When substitutional Ag on the In site (AgIn) in cubic ordered In0.25Al0.75P in P-43m, no. 215 (alloy with ordered site occupancies) is calculated with r2SCAN, the nearest-neighbour distance dNN of Ag (neighbour: P), charge -1 is 2.47 Å, the silver displacement from the lattice site in the -1 charge state is 0.01 Å, the nearest-neighbour distance dNN of Ag (neighbour: P), charge -2 is 2.47 Å and the silver displacement from the lattice site in the -2 charge state is 0.00 Å.